* GeO₂ on (111)-oriented Ge, O atom (bonded to 2 Ge at 1.72 to 1.79 Å with an angle of 138°; 3.4 Å from the defect's centre; 0.5 Å into the amorphous GeO2 from the interface) at a Ge dangling bond (backed by three Ge) (charge -1; 0.5 Å into the Ge from the interface) in a stack: hybrid DFT (HSE06) (remark: one small model of the interface) intrinsic-atomic-orbital (IAO) charge of O (ground state) -0.83 e
* amorphous InGaZnO₄ capped with amorphous Al₂O₃, O atom (bonded to 4 Al at 1.84 to 2.15 Å; 2.8 Å from the defect's centre; 3.2 Å into the amorphous Al2O3 from the interface) at In on Al's site (charge 0; 1.4 Å into the amorphous Al2O3 from the interface) in a stack: hybrid DFT (HSE06) (remark: one small model of the interface; includes a wider rearrangement of the stack; atoms move off their sites) intrinsic-atomic-orbital (IAO) charge of O (ground state) -0.89 e
* SiO₂ on (110)-oriented Si, O atom (bonded to 1 Si at 1.61 Å and 1 As at 1.77 Å with an angle of 150°; bonded to the added As; 1.9 Å into the amorphous SiO2 from the interface) at a Si dangling bond (backed by two O and one Si) with As in place of the Si (charge 0; 1.5 Å into the amorphous SiO2 from the interface) in a stack: hybrid DFT (HSE06) (remark: one small model of the interface) intrinsic-atomic-orbital (IAO) charge of O (ground state) -0.87 e
* monoclinic HfO2(001) on amorphous SiO2, O atom (bonded to 1 H at 0.96 Å, 1 Si at 1.67 Å and 1 Hf at 2.43 Å; bonded to the added H; 1.0 Å into the amorphous SiO2 from the interface) at interstitial H (charge +1; 1.3 Å into the amorphous SiO2 from the interface) in a stack: hybrid DFT (HSE06) (remark: one small model of the interface) intrinsic-atomic-orbital (IAO) charge of O (ground state) -0.81 e
* amorphous SiO₂ capped with amorphous ZrO₂, O atom (bonded to 1 H at 0.96 Å and 3 Zr at 2.24 to 2.50 Å; bonded to the added H; 1.8 Å into the amorphous ZrO2 from the interface) at interstitial H (charge +1; 0.9 Å into the amorphous ZrO2 from the interface) in a stack: hybrid DFT (HSE06) (remark: one small model of the interface; includes a wider rearrangement of the stack) intrinsic-atomic-orbital (IAO) charge of O (ground state) -0.82 e
* Hf₀.₅Zr₀.₅O₂/SiO₂/(001) Si heterostructure, O atom (bonded to 2 Hf at 1.97 to 2.31 Å and 1 Zr at 2.16 Å; 3.5 Å from the defect's centre; 2.3 Å into the amorphous Hf0.5Zr0.5O2 from the SiO2/Hf0.5Zr0.5O2 interface nearest the channel's lower face) at interstitial H (charge -1; 4.4 Å into the amorphous Hf0.5Zr0.5O2 from the SiO2/Hf0.5Zr0.5O2 interface nearest the channel's lower face) in a stack: hybrid DFT (HSE06) (remark: one small model of the interface; includes a wider rearrangement of the stack) intrinsic-atomic-orbital (IAO) charge of O (ground state) -0.77 e
* amorphous In₃GaZn₂O₈ capped with amorphous HfO₂, O atom (bonded to 1 H at 0.97 Å and 2 Hf at 2.18 to 2.25 Å; bonded to the added H; 1.1 Å into the amorphous HfO2 from the interface) at an O vacancy with added 2 H (charge +4; 0.3 Å into the amorphous In3GaZn2O8 from the interface) in a stack: hybrid DFT (HSE06) (remark: one small model of the interface; includes a wider rearrangement of the stack; the passivant doesn't stay bonded at the defect) intrinsic-atomic-orbital (IAO) charge of O (ground state) -0.82 e
* HfO2/SiO2 on Si(001), O atom (bonded to 2 Si at 1.60 to 1.63 Å with an angle of 136°; 4.9 Å from the defect's centre; 1.7 Å into the amorphous SiO2 from the SiO2/HfO2 interface nearest the channel's upper face) at an O vacancy (charge 0; 0.1 Å into the amorphous HfO2 from the SiO2/HfO2 interface nearest the channel's upper face) in a stack: hybrid DFT (HSE06) (remark: one small model of the interface; includes a wider rearrangement of the stack; atoms move off their sites) intrinsic-atomic-orbital (IAO) charge of O (ground state) -0.92 e
* amorphous HfO2 on amorphous InGaZn4O7, O atom (bonded to 1 Ga at 1.85 Å, 2 Zn at 1.91 to 2.08 Å and 1 In at 2.40 Å; 2.4 Å from the defect's centre; 3.5 Å into the amorphous InGaZn4O7 from the interface) at an O vacancy (charge +2; 2.7 Å into the amorphous InGaZn4O7 from the interface) in a stack: hybrid DFT (HSE06) (remark: one small model of the interface; includes a wider rearrangement of the stack) intrinsic-atomic-orbital (IAO) charge of O (ground state) -1.06 e